At the harmonic transition-state theory on rev-vdW-DF2 level, SiHF₃* → SiHF₂* + F* on Ru(0001) (remark: this method missed its lab check on barriers; the path may rise further; it probably has a faster way to split; only an estimate, as no saddle converged) shows a log10 of the forward rate constant in s⁻¹ at 200 °C of 4.3, a log10 of the forward rate constant in s⁻¹ at 300 °C of 5.6, a log10 of the forward rate constant in s⁻¹ at 400 °C of 6.6, a common logarithm of the rate constant of the back reaction in s⁻¹ per site, at 300 °C and unit coverages of 0.2 and a log10 of the fraction of gas-phase collisions with the surface that lead to reaction at 300 °C of -7.9.